amorphous In-Zn oxide (In:Zn = 1:1), H atom (of a hydroxyl; nearest O at 0.986 and 1.68 Å; its O has Zn at 2.18 Å (which has 5 O), In at 2.24 Å (5 O), In at 2.25 Å (5 O)) at interstitial H (charge +1; as a hydroxyl; nearest metals Zn at 2.3 Å, Zn at 2.3 Å, Zn at 2.6 Å, In at 2.6 Å and In at 2.8 Å); r2SCAN (remark: such values missed their lab check, which had only other elements; a learned potential made the glass); quadrupole coupling C_Q of ²H: 0.223 MHz; field-gradient asymmetry η: 0.03
amorphous Ga-Zn mixed oxide with a molar Ga-to-Zn ratio of 1:2, H atom (neighbours Zn at 1.69 Å (which has 3 O), Ga at 1.79 Å (4 O); nearest O at 2.46 and 2.51 Å) at interstitial H (charge -1; as H on metal; nearest metals Zn at 1.7 Å, Ga at 1.8 Å, Ga at 2.7 Å, Zn at 2.8 Å and Zn at 3.0 Å); LAK on r²SCAN geometries (remark: such values missed their lab check, which had only other elements; a learned potential made the glass; usually not the lowest form at this charge; includes a lasting rearrangement of the glass); quadrupole coupling C_Q of ²H: 0.064 MHz; field-gradient asymmetry η: 0.17
amorphous In-Zn mixed oxide with a molar In-to-Zn ratio of 5:1, H atom (neighbours In at 1.94 Å (which has 5 O), In at 1.99 Å (5 O); nearest O at 2.60 and 2.74 Å) at interstitial H (charge -1; as H on metal; nearest metals In at 1.9 Å, In at 2.0 Å, In at 2.9 Å, In at 3.1 Å and In at 3.3 Å); HSE06 on r²SCAN geometries (remark: such values missed their lab check, which had only other elements; a learned potential made the glass; usually not the lowest form at this charge; includes a lasting rearrangement of the glass); quadrupole coupling C_Q of ²H: 0.045 MHz; field-gradient asymmetry η: 0.31
amorphous Ga-Zn mixed oxide with a molar Ga-to-Zn ratio of 1:5, H atom (of a hydroxyl; nearest O at 0.969 and 2.10 Å; its O has Zn at 2.07 Å (which has 5 O), Zn at 2.07 Å (5 O), Zn at 2.11 Å (4 O)) at interstitial H (charge -1; as a hydroxyl; nearest metals Zn at 2.4 Å, Zn at 2.5 Å, Zn at 2.6 Å, Zn at 2.6 Å and Zn at 2.8 Å); LAK on r²SCAN geometries (remark: such values missed their lab check, which had only other elements; a learned potential made the glass; it may ionize in a larger cell; metals trap two of the electrons, and in HSE06 such forms are almost never as stable as charge +1; includes a lasting rearrangement of the glass); quadrupole coupling C_Q of ²H: 0.288 MHz; field-gradient asymmetry η: 0.06
amorphous Ga-Zn oxide (Ga:Zn = 1:1), H atom (neighbours Ga at 1.63 Å (which has 3 O), Zn at 1.90 Å (3 O); nearest O at 2.84 and 2.92 Å) at an O vacancy holding one H (charge +1; as H on metal; the missing O was bonded to 1 Ga and 2 Zn; nearest metals Ga at 1.7 Å, Zn at 2.0 Å, Zn at 2.2 Å, Zn at 2.9 Å and Zn at 3.8 Å); LAK on r²SCAN geometries (remark: such values missed their lab check, which had only other elements; a learned potential made the glass); quadrupole coupling C_Q of ²H: 0.068 MHz; field-gradient asymmetry η: 0.31
amorphous In-Zn mixed oxide with a molar In-to-Zn ratio of 1:5, H atom (neighbours Zn at 1.63 Å (which has 3 O), In at 1.88 Å (5 O), Zn at 2.19 Å (4 O); nearest O at 2.56 and 2.62 Å) at interstitial H (charge -1; as H on metal; nearest metals Zn at 1.6 Å, In at 1.9 Å, Zn at 2.2 Å, Zn at 3.1 Å and In at 3.2 Å); r2SCAN (remark: such values missed their lab check, which had only other elements; a learned potential made the glass; usually not the lowest form at this charge; includes a lasting rearrangement of the glass); quadrupole coupling C_Q of ²H: 0.077 MHz; field-gradient asymmetry η: 0.30
amorphous In-Zn mixed oxide with a molar In-to-Zn ratio of 1:2, H atom (neighbours Zn at 1.63 Å (which has 3 O), Zn at 1.65 Å (3 O); nearest O at 2.82 and 2.85 Å) at an O vacancy holding one H (charge +1; as H on metal; the missing O was bonded to 3 Zn; nearest metals Zn at 1.7 Å, Zn at 1.8 Å, Zn at 2.7 Å, Zn at 2.9 Å and Zn at 3.2 Å); LAK on r²SCAN geometries (remark: such values missed their lab check, which had only other elements; a learned potential made the glass); quadrupole coupling C_Q of ²H: 0.059 MHz; field-gradient asymmetry η: 0.78
amorphous InGaZnO4 (cooled at 3 K/ps), H atom (neighbours Ga at 1.80 Å (which has 4 O), In at 1.94 Å (4 O); nearest O at 2.44 and 2.56 Å) at interstitial H (charge -1; as H on metal; nearest metals Ga at 1.8 Å, In at 1.9 Å, Ga at 2.6 Å, In at 2.8 Å and Zn at 3.5 Å); HSE06 on r²SCAN geometries (remark: such values missed their lab check, which had only other elements; a learned potential made the glass; usually not the lowest form at this charge; includes a lasting rearrangement of the glass); quadrupole coupling C_Q of ²H: -0.032 MHz; field-gradient asymmetry η: 0.84
In-Ga-Zn oxide (amorphous, 1:1:4 metal atomic ratio), H atom (of a hydroxyl; nearest O at 0.970 and 1.91 Å; its O has Zn at 1.97 Å (which has 5 O), Zn at 2.07 Å (5 O), Zn at 2.09 Å (5 O)) at interstitial H (charge +1; as a hydroxyl; nearest metals Zn at 2.4 Å, Zn at 2.4 Å, Zn at 2.5 Å, Zn at 2.7 Å and In at 2.7 Å); LAK on r²SCAN geometries (remark: such values missed their lab check, which had only other elements; a learned potential made the glass); quadrupole coupling C_Q of ²H: 0.272 MHz; field-gradient asymmetry η: 0.02
In-Ga-Zn oxide (amorphous, 1:2:1 metal atomic ratio), H atom (neighbours Zn at 1.71 Å (which has 3 O), In at 1.97 Å (5 O); nearest O at 2.79 and 2.79 Å) at an O vacancy holding one H (charge +1; as H on metal; the missing O was bonded to 2 In, 1 Ga and 1 Zn; nearest metals Zn at 2.0 Å, In at 2.2 Å, In at 2.3 Å, Ga at 2.5 Å and In at 3.3 Å); r2SCAN (remark: such values missed their lab check, which had only other elements; a learned potential made the glass); quadrupole coupling C_Q of ²H: 0.041 MHz; field-gradient asymmetry η: 0.80
amorphous In-Ga mixed oxide with a molar In-to-Ga ratio of 1:2, H atom (neighbours Ga at 1.65 Å (which has 3 O), Ga at 1.69 Å (3 O); nearest O at 2.50 and 2.61 Å) at an O vacancy holding two H (charge +2; as one H on metal and a hydroxyl; the missing O was bonded to 2 Ga; nearest metals Ga at 1.8 Å, Ga at 2.0 Å, Ga at 2.7 Å, In at 3.3 Å and In at 3.5 Å); r2SCAN (remark: such values missed their lab check, which had only other elements; a learned potential made the glass); quadrupole coupling C_Q of ²H: 0.092 MHz; field-gradient asymmetry η: 0.24
amorphous In-Ga oxide (In:Ga = 1:1), H atom (of a hydroxyl; nearest O at 0.972 and 2.14 Å; its O has In at 2.12 Å (which has 6 O), In at 2.12 Å (5 O), In at 2.64 Å (6 O); H at 1.87 Å) at two interstitial H from a split H2 (charge 0; as one H on metal and a hydroxyl; the metals nearest to either H are In at 1.8 Å, Ga at 2.3 Å, In at 2.7 Å, In at 2.7 Å and In at 2.8 Å); HSE06 on r²SCAN geometries (remark: such values missed their lab check, which had only other elements; a learned potential made the glass); quadrupole coupling C_Q of ²H: 0.277 MHz; field-gradient asymmetry η: 0.07
In-Ga-Zn oxide (amorphous, 4:1:1 metal atomic ratio), H atom (of a hydroxyl; nearest O at 1.018 and 1.60 Å; its O has In at 2.21 Å (which has 6 O), In at 2.25 Å (6 O), In at 2.30 Å (6 O)) at interstitial H (charge +1; as a hydroxyl; nearest metals In at 2.5 Å, In at 2.6 Å, In at 2.6 Å, In at 2.7 Å and Ga at 2.8 Å); r2SCAN (remark: such values missed their lab check, which had only other elements; a learned potential made the glass); quadrupole coupling C_Q of ²H: 0.155 MHz; field-gradient asymmetry η: 0.06
In-Ga-Zn oxide (amorphous, 5:1:3 metal atomic ratio), H atom (neighbours In at 1.80 Å (which has 4 O), In at 1.93 Å (5 O); nearest O at 2.55 and 2.72 Å) at interstitial H (charge -1; as H on metal; nearest metals In at 1.8 Å, In at 1.9 Å, Zn at 2.8 Å, Ga at 2.9 Å and Zn at 3.2 Å); HSE06 on r²SCAN geometries (remark: such values missed their lab check, which had only other elements; a learned potential made the glass; usually not the lowest form at this charge); quadrupole coupling C_Q of ²H: 0.072 MHz; field-gradient asymmetry η: 0.19
In-Ga-Zn oxide (amorphous, 3:2:1 metal atomic ratio), H atom (neighbours In at 1.76 Å (which has 4 O), In at 2.23 Å (5 O); nearest O at 2.57 and 2.59 Å) at interstitial H (charge -1; as H on metal; nearest metals In at 1.8 Å, In at 2.2 Å, Ga at 3.0 Å, Zn at 3.6 Å and In at 3.7 Å); HSE06 on r²SCAN geometries (remark: such values missed their lab check, which had only other elements; a learned potential made the glass; usually not the lowest form at this charge; includes a lasting rearrangement of the glass); quadrupole coupling C_Q of ²H: 0.069 MHz; field-gradient asymmetry η: 0.09
amorphous In-Ga-Zn oxide (In:Ga:Zn = 2:1:3), H atom (neighbours Zn at 1.76 Å (which has 3 O), In at 1.84 Å (4 O); nearest O at 2.79 and 2.80 Å) at an O vacancy holding one H (charge +1; as H on metal; the missing O was bonded to 2 In and 2 Zn; nearest metals Zn at 1.8 Å, In at 2.0 Å, In at 2.5 Å, Zn at 2.7 Å and In at 3.5 Å); LAK on r²SCAN geometries (remark: such values missed their lab check, which had only other elements; a learned potential made the glass); quadrupole coupling C_Q of ²H: 0.076 MHz; field-gradient asymmetry η: 0.01
In-Ga-Zn oxide (amorphous, 2:1:1 metal atomic ratio), H atom (of a hydroxyl; nearest O at 0.977 and 1.73 Å; its O has Ga at 1.91 Å (which has 5 O), Zn at 2.15 Å (4 O)) at interstitial H (charge -1; as a hydroxyl; nearest metals Ga at 2.4 Å, In at 2.5 Å, Ga at 2.7 Å, Zn at 2.7 Å and In at 2.7 Å); LAK on r²SCAN geometries (remark: such values missed their lab check, which had only other elements; a learned potential made the glass; metals trap two of the electrons, and in HSE06 such forms are almost never as stable as charge +1; includes a lasting rearrangement of the glass); quadrupole coupling C_Q of ²H: 0.239 MHz; field-gradient asymmetry η: 0.07
amorphous In-Zn oxide (In:Zn = 2:1), H atom (of a hydroxyl; nearest O at 0.975 and 2.60 Å; its O has In at 2.22 Å (which has 5 O), In at 2.30 Å (5 O), In at 2.44 Å (6 O); H at 1.70 Å) at two interstitial H from a split H2 (charge 0; as one H on metal and a hydroxyl; the metals nearest to either H are Zn at 1.7 Å, In at 2.1 Å, In at 2.6 Å, In at 2.8 Å and In at 2.9 Å); r2SCAN (remark: such values missed their lab check, which had only other elements; a learned potential made the glass); quadrupole coupling C_Q of ²H: 0.270 MHz; field-gradient asymmetry η: 0.02
In-Ga-Zn oxide (amorphous, 1:1:2 metal atomic ratio), H atom (of a hydroxyl; nearest O at 1.008 and 1.65 Å; its O has Zn at 1.90 Å (which has 4 O), Zn at 2.06 Å (4 O), In at 2.32 Å (6 O)) at interstitial H (charge +1; as a hydroxyl; nearest metals Zn at 2.4 Å, Zn at 2.6 Å, Zn at 2.8 Å, Ga at 2.9 Å and In at 3.0 Å); r2SCAN (remark: such values missed their lab check, which had only other elements; a learned potential made the glass; includes a lasting rearrangement of the glass); quadrupole coupling C_Q of ²H: 0.177 MHz; field-gradient asymmetry η: 0.02
amorphous In-Ga-Zn oxide (In:Ga:Zn = 1:4:1), H atom (of a hydroxyl; nearest O at 1.008 and 1.56 Å; its O has Ga at 1.83 Å (which has 4 O), Zn at 2.01 Å (5 O)) at interstitial H (charge +1; as a hydroxyl; nearest metals Ga at 2.3 Å, Ga at 2.4 Å, Zn at 2.5 Å, Zn at 2.6 Å and Ga at 3.1 Å); HSE06 on r²SCAN geometries (remark: such values missed their lab check, which had only other elements; a learned potential made the glass); quadrupole coupling C_Q of ²H: 0.168 MHz; field-gradient asymmetry η: 0.18
In-Ga-Zn oxide (amorphous, 2:3:1 metal atomic ratio), H atom (neighbours Ga at 1.62 Å (which has 3 O), In at 2.16 Å (5 O); nearest O at 2.69 and 2.78 Å) at an O vacancy holding two H (charge +2; as one H on metal and a hydroxyl; the missing O was bonded to 1 In, 2 Ga and 1 Zn; nearest metals Ga at 1.8 Å, Ga at 2.3 Å, In at 2.4 Å, Zn at 2.8 Å and Ga at 3.4 Å); HSE06 on r²SCAN geometries (remark: such values missed their lab check, which had only other elements; a learned potential made the glass); quadrupole coupling C_Q of ²H: 0.063 MHz; field-gradient asymmetry η: 0.37
amorphous In-Ga mixed oxide with a molar In-to-Ga ratio of 2:1, H atom (of a hydroxyl; nearest O at 0.991 and 1.75 Å; its O has In at 2.16 Å (which has 6 O), In at 2.27 Å (6 O), In at 2.32 Å (6 O)) at interstitial H (charge -1; as a hydroxyl; nearest metals In at 2.5 Å, In at 2.7 Å, In at 2.7 Å, In at 2.7 Å and In at 2.8 Å); LAK on r²SCAN geometries (remark: such values missed their lab check, which had only other elements; a learned potential made the glass; metals trap two of the electrons, and in HSE06 such forms are almost never as stable as charge +1; includes a lasting rearrangement of the glass); quadrupole coupling C_Q of ²H: 0.210 MHz; field-gradient asymmetry η: 0.07
In-Ga-Zn oxide (amorphous, 3:1:1 metal atomic ratio), H atom (neighbours In at 1.73 Å (which has 5 O); nearest O at 2.46 and 2.49 Å) at interstitial H (charge -1; as H on metal; nearest metals In at 1.7 Å, Ga at 2.4 Å, Ga at 2.9 Å, In at 2.9 Å and In at 3.2 Å); HSE06 on r²SCAN geometries (remark: such values missed their lab check, which had only other elements; a learned potential made the glass; usually not the lowest form at this charge); quadrupole coupling C_Q of ²H: 0.063 MHz; field-gradient asymmetry η: 0.06
amorphous In-Ga oxide (In:Ga = 1:5), H atom (neighbours Ga at 1.54 Å (which has 3 O); nearest O at 2.38 and 2.45 Å) at interstitial H (charge -1; as H on metal; nearest metals Ga at 1.5 Å, In at 2.5 Å, Ga at 2.8 Å, Ga at 2.9 Å and Ga at 3.2 Å); r2SCAN (remark: such values missed their lab check, which had only other elements; a learned potential made the glass; usually not the lowest form at this charge); quadrupole coupling C_Q of ²H: 0.080 MHz; field-gradient asymmetry η: 0.13
In-Ga-Zn oxide (amorphous, 10:1:1 metal atomic ratio), H atom (neighbours Ga at 1.63 Å (which has 3 O), In at 2.33 Å (5 O); nearest O at 2.79 and 2.96 Å) at an O vacancy holding one H (charge +1; as H on metal; the missing O was bonded to 2 In and 1 Ga; nearest metals Ga at 2.0 Å, In at 2.3 Å, In at 2.7 Å, Zn at 3.7 Å and Ga at 3.8 Å); r2SCAN (remark: such values missed their lab check, which had only other elements; a learned potential made the glass); quadrupole coupling C_Q of ²H: 0.060 MHz; field-gradient asymmetry η: 0.17
amorphous Ga-Zn mixed oxide with a molar Ga-to-Zn ratio of 5:1, H atom (neighbours Ga at 1.54 Å (which has 3 O); nearest O at 2.33 and 2.42 Å) at an O vacancy with one H 2.8 Å away (charge -1; as H on metal; the missing O was bonded to 3 Ga; the metals nearest to the vacant site are Ga at 1.5 Å, Ga at 1.6 Å, Ga at 2.3 Å, Ga at 2.9 Å and Ga at 3.1 Å); r2SCAN (remark: such values missed their lab check, which had only other elements; a learned potential made the glass; metals trap two of the electrons); quadrupole coupling C_Q of ²H: 0.081 MHz; field-gradient asymmetry η: 0.04
amorphous In-Ga mixed oxide with a molar In-to-Ga ratio of 3:1, H atom (of a hydroxyl; nearest O at 0.978 and 2.44 Å; its O has Ga at 1.94 Å (which has 4 O), In at 2.29 Å (5 O), In at 2.35 Å (6 O)) at interstitial H (charge +1; as a hydroxyl; nearest metals Ga at 2.4 Å, In at 2.6 Å, In at 2.7 Å, In at 3.4 Å and In at 3.6 Å); r2SCAN (remark: such values missed their lab check, which had only other elements; a learned potential made the glass); quadrupole coupling C_Q of ²H: 0.266 MHz; field-gradient asymmetry η: 0.04
amorphous Ga-Zn mixed oxide with a molar Ga-to-Zn ratio of 2:1, H atom (neighbours Ga at 1.56 Å (which has 3 O); nearest O at 2.58 and 2.75 Å) at interstitial H (charge -1; as H on metal; nearest metals Ga at 1.6 Å, Ga at 2.7 Å, Zn at 3.0 Å, Zn at 3.0 Å and Ga at 3.1 Å); r2SCAN (remark: such values missed their lab check, which had only other elements; a learned potential made the glass; usually not the lowest form at this charge); quadrupole coupling C_Q of ²H: 0.078 MHz; field-gradient asymmetry η: 0.05
In-Ga-Zn oxide (amorphous, 1:3:2 metal atomic ratio), H atom (of a hydroxyl; nearest O at 0.971 and 2.17 Å; its O has Zn at 2.01 Å (which has 4 O), In at 2.21 Å (5 O), Zn at 2.23 Å (4 O)) at interstitial H (charge +1; as a hydroxyl; nearest metals Zn at 2.4 Å, In at 2.5 Å, Zn at 2.6 Å, Ga at 2.8 Å and Zn at 3.5 Å); HSE06 on r²SCAN geometries (remark: such values missed their lab check, which had only other elements; a learned potential made the glass); quadrupole coupling C_Q of ²H: 0.285 MHz; field-gradient asymmetry η: 0.01